[DFT (r2SCAN)] InGaZnO4 (amorphous, quench rate = 3 K/ps), In atom (bonded to 4 O and 1 H; to 5 O without the defect; 2.05 Å from the defect) at an O vacancy holding one H (charge +1; as H on metal; the missing O was bonded to 2 In and 1 Zn; nearest metals Zn at 1.8 Å, In at 2.1 Å, In at 2.1 Å, Ga at 3.3 Å and Zn at 3.5 Å) (remark: not checked against measurements; a learned potential made the glass; without the cell's charged background, about 0.2 eV higher per unit of positive charge; with the core hole its sign may differ): initial-state In 1s binding energy relative to the average for indium in the defect-free film = 0.80 eV, defect-induced initial-state shift in the In 1s binding energy of the same atom = 0.81 eV
[HISS + one-dimensional multiphonon theory with HSE06 coupling] 4H-SiC, interstitial hydrogen neighboring a carbon-on-silicon antisite, quasi-cubic Si site, spin moment 1 μB in charge state 0 and 0 μB in charge state -1 (remark: such values missed their lab check badly, and real capture can be far faster): direct NMP electron capture cross section, 300 K, charge state 0 = 2.5e-14 cm²
[detailed balance with unit sticking on optB88-vdW//rev-vdW-DF2] Al(hfac)(CH3)2 adsorbed on Ru(0001), hfac: hexafluoroacetylacetonate (remark: the same calculation in rev-vdW-DF2 missed its lab check on binding energies; some starts fell apart, so it may be short-lived): log10(kd/s⁻¹) for desorption at 200 °C = -8.3, log10(kd/s⁻¹) for desorption at 300 °C = -3.1, log10(kd/s⁻¹) for desorption at 400 °C = 0.4
[HSE06 on r2SCAN geometries] amorphous phase of In-Ga-Zn-O with 2:1:1 cation stoichiometry, O atom (bonded to 1 In, 1 Ga and 1 Zn; 3.78 Å from the defect) at interstitial H (charge +1; as a hydroxyl; nearest metals In at 2.4 Å, In at 2.5 Å, Ga at 2.6 Å, In at 2.8 Å and In at 3.0 Å) (remark: such values missed their lab check; a learned potential made the glass): C_Q(¹⁷O) = 5.53 MHz
[HSE06-D3(BJ)//r2SCAN+rVV10] otherwise hydrogen-terminated Si(001) 2x1 surface with non-rebonded SB-type steps, reaction GeH4(g) → GeH3* + H* (dissociative adsorption) at two neighbouring atoms of a step's edge (bare Si and bare Si), periodic surface cell, 4.73 nm² (remark: not checked against measurements): adsorption energy before reaction, E(adsorbed) − E(separated) = -0.34 eV, reaction energy ΔE, separated reactants → product = -2.59 eV
[RPBE ΔSCF on r2SCAN+rVV10 geometries] gaseous tris(dimethylamino)phosphine (P(NMe2)3), N atom (bonded to 2 C and P; one of 3 alike), free molecule: N 1s core ionization energy (vacuum-level reference, calibrated using one measured peak) = 403.88 eV, N 1s BE shift from N with 3 bonded H neighbors in NH3 vapor = -1.64 eV
[RPBE//rev-vdW-DF2] Cl atom transfer from adsorbed SiCl3F to the Si-terminated NbSi2(10-12) surface, leaving SiCl2F* (remark: not checked against measurements): ΔEr (each adsorbed species calculated separately) = -0.54 eV
[harmonic transition-state theory on RPBE//rev-vdW-DF2] the reaction BH3* + F* → BH2* + HF* on Mo(321): log10 of the site-normalized forward rate constant in s⁻¹ at unit coverages, 200 °C = -4.5, log10 of the site-normalized forward rate constant in s⁻¹ at unit coverages, 300 °C = -1.4, log10 of the site-normalized forward rate constant in s⁻¹ at unit coverages, 400 °C = 0.8, common logarithm of the rate constant of the back reaction in s⁻¹ per site, at 300 °C and unit coverages = 10.0
[r2SCAN+rVV10] amorphous SiO2 with 4.1×10¹⁴ OH/cm², Mo(CO)6 adsorbed on a full inhibitor layer of 2,2,6,6-tetramethyl-3,5-heptanedione (enol) (bound by Hthd + OH* → C11H19O2* + H2O; 1.4 per nm²), simulation cell cross-section 1.45 nm² (remark: one patch of a glass that a learned potential made; the reference layer relaxed to a lower form; the slab has a lower form): d_min(O_molecule–Si_surface) = 3.32 angstrom, precursor Mo height relative to the top of the undisturbed layer (highest heavy atom) = -0.3 angstrom, adsorbate net charge from Bader analysis = -0.04 e
[r2SCAN+rVV10//rev-vdW-DF2] CHOH adsorbed on Al-terminated θ-CuAl2(001) (remark: the same calculation in rev-vdW-DF2 missed its lab check): formation energy taking CH4(g), H2O(g) and H2(g) as reference states = 0.87 eV
[DD-RSH-CAM] ferroelectric orthorhombic ZrO2, palladium-on-zirconium substitution: photoluminescence linewidth at 300 K for recombination of a conduction-band electron with the defect in charge state -1 = 0.82 eV
[r2SCAN+rVV10] shorted FeCAP made of (001)-oriented Pca21 Hf0.5Zr0.5O2 and Pt(111) electrodes, 8 cation planes thick, ordered alloy, fcc Pt strained to fit the film, abrupt single-domain model, polarization counted from cubic fluorite, polarized from bottom to top, with one O moved from the film's outermost layer into the electrode at the bottom interface, one per 53 Å², neutral cell (remark: not checked against measurements; the electrode is strained by up to 5.7%; an electrode reconstructed): shortest vacancy–Zr distance after geometry optimization = 2.17 angstrom, shortest vacancy–Pt distance after geometry optimization = 1.60 angstrom, shortest vacancy–O distance after geometry optimization = 2.24 angstrom, shortest vacancy–Hf distance after geometry optimization = 2.12 angstrom, distance from the moved O to the nearest Pt (after relaxation) = 1.96 Å